formula & case & method & remark & result \\
\hline
Si(100)-(2×1):H,OH (one OH and one H per dimer, every OH on the same side of the row) after substituting Cl for 1.7 OH per nm² & reaction OH(surface) + HCl(g) → Cl(surface) + H2O(g), 1.18 nm² cell & RPBE//r²SCAN+rVV10 & r2SCAN+rVV10 missed its lab check on metals & avg. reaction energy, zero to current coverage -0.20 eV; average reaction energy from 0.8 per nm² to this coverage -0.21 eV \\
F-covered Al(111) at a coverage of 14.5 F atoms/nm², starting from the clean surface & reaction 1/2 F2(g) → F(surface), 0.83 nm² cell & r²SCAN+rVV10 & this method missed its lab check; a rebuilt layer, which a real surface needn't reach & avg. reaction energy, zero to current coverage -4.74 eV; average reaction energy from 10.9 per nm² to this coverage -4.98 eV \\
initially bare AlN(10-10) surface at HBr coverage of 1.1 nm⁻² & reaction HBr(g) → HBr(surface, split or whole), 0.93 nm² cell & RPBE//r²SCAN+rVV10 & not checked against measurements & avg. reaction energy, zero to current coverage -2.86 eV \\
rearranged form of bare β-Ga2O3(010), after replacing 7.3 O per nm² by S & reaction O(surface) + 1/2 S2(g) → S(surface) + 1/2 O2(g), 1.37 nm² cell & RPBE//r²SCAN+rVV10 & not checked against measurements; a rebuilt layer, which a real surface needn't reach & avg. reaction energy, zero to current coverage 0.91 eV \\
H-covered Cu(100) at a coverage of 23.7 H atoms/nm², starting from the clean surface & reaction H(g) → H(surface), 1.01 nm² cell & r²SCAN+rVV10 & this method missed its lab check; a rebuilt layer, which a real surface needn't reach & avg. reaction energy, zero to current coverage -2.39 eV \\
OH-covered amorphous HfO2 (6.7 nm⁻²) at a HCl coverage of 6.7 nm⁻² & reaction HCl(g) → HCl(surface, split or whole), 1.20 nm² cell & HSE06//r²SCAN+rVV10 & not checked against measurements; a rebuilt layer, which a real surface needn't reach; one patch of a glass that a learned potential made & avg. reaction energy, zero to current coverage -0.86 eV; average reaction energy from 5.0 per nm² to this coverage -0.57 eV \\
previously bare (111) facet of bixbyite-phase In2O3 on which O atoms at an areal density of 1.7 nm⁻² have each been replaced with 2 Cl & reaction O(surface) + 2 HCl(g) → 2 Cl(surface) + H2O(g), 1.78 nm² cell & HSE06//r²SCAN+rVV10 & not checked against measurements & avg. reaction energy, zero to current coverage -2.78 eV; average reaction energy from 0.6 per nm² to this coverage -2.70 eV \\
O-covered Ru(0001) at a coverage of 4.0 O atoms/nm², starting from the clean surface & reaction O(g) → O(surface), 0.76 nm² cell & r²SCAN+rVV10 & this method missed its lab check & avg. reaction energy, zero to current coverage -6.11 eV \\
initially bare Si0.5Ge0.5(100), with buckled dimers (p(2×2)), after adsorbing 9.8 F per nm² & reaction HF(g) → F(surface) + 1/2 H2(g), 1.23 nm² cell & r²SCAN+rVV10 & this method missed its lab check on metals; a rebuilt layer, which a real surface needn't reach; one random arrangement of the alloy & avg. reaction energy, zero to current coverage -1.71 eV \\
InP(110) + 8.2 F/nm² (adsorbed on the bare surface) & reaction F(g) → F(surface), 1.47 nm² cell & r²SCAN+rVV10 & this method missed its lab check on metals; a rebuilt layer, which a real surface needn't reach & avg. reaction energy, zero to current coverage -4.38 eV \\
RuAl(110) + 12.0 S/nm² (adsorbed on the bare surface) & reaction S(g) → S(surface), 1.00 nm² cell & RPBE//r²SCAN+rVV10 & r2SCAN+rVV10 missed its lab check; a rebuilt layer, which a real surface needn't reach; r2SCAN+rVV10's magnetism here may be an artefact & avg. reaction energy, zero to current coverage -4.02 eV \\
H-adsorbed Ge(100) (θ = 6.3 H/nm², clean starting surface: p(2×2), buckled dimers) & reaction H(g) → H(surface), 1.28 nm² cell & HSE06//r²SCAN+rVV10 & r2SCAN+rVV10 missed its lab check on metals & avg. reaction energy, zero to current coverage -2.91 eV \\
hydroxyl-terminated monoclinic ZrO2(-111) with 4.5 bridging OH/nm², loaded with 1.5 HCl/nm² & reaction HCl(g) → HCl(surface, split or whole), 1.33 nm² cell & r²SCAN+rVV10 & not checked against measurements; a rebuilt layer, which a real surface needn't reach & avg. reaction energy, zero to current coverage -1.84 eV; average reaction energy from 0.8 per nm² to this coverage -1.85 eV \\
2D MoS2 (one monolayer thick) after swapping 0.7 S atoms per square nanometre for O & reaction S(surface) + H2O(g) → O(surface) + H2S(g), 1.40 nm² cell & RPBE//r²SCAN+rVV10 & not checked against measurements & avg. reaction energy, zero to current coverage 0.90 eV \\
initially bare CoSi2(111), ending in a Si-Co-Si trilayer, after adsorbing 24.6 F per nm² & reaction 1/2 F2(g) → F(surface), 1.10 nm² cell & r²SCAN+rVV10 & not checked against measurements; a rebuilt layer, which a real surface needn't reach & avg. reaction energy, zero to current coverage -4.08 eV; average reaction energy from 16.4 per nm² to this coverage -3.87 eV \\
hydroxylated anatase TiO2(001), with 4.7 terminal OH per nm², after replacing 4.7 OH per nm² by Br & reaction OH(surface) + 1/2 Br2(g) → Br(surface) + 1/2 O2(g) + 1/2 H2(g), 1.28 nm² cell & rev-vdW-DF2//r²SCAN+rVV10 & not checked against measurements & avg. reaction energy, zero to current coverage 1.93 eV \\